{"compound": "SnGeSb4Te8", "space_group": "Cm", "method": "PBE+D3(BJ)", "atomic volume [Å^3/atom]": 31.0}
{"compound": "PdSeS (010) surface", "space_group": "Pca21", "system": "17.1 Å film", "method": "HSEsol", "computed Eg [eV]": 0.21, "lab value": "bulk PdSeS (PdS2 type): band gap 0.65 eV"}
{"compound": "PbMg2S3O12", "space_group": "P63/m", "system": "neutral interstitial H atom, 36-atom cell, from the pure elements", "method": "PW91", "remark": "doubtful: it includes the strain energy of another functional's geometry", "defect formation energy [eV]": 2.32}
{"compound": "Hg3S2Se", "space_group": "Cm", "method": "Stillinger-Weber (force field)", "atomic volume [Å^3/atom]": 26.1}